DFT results

Task: estimate the DFT-PBE result for indium gallium oxide (InGa3O6) (No. 155).
Answer: formation energy -1.70 eV per atom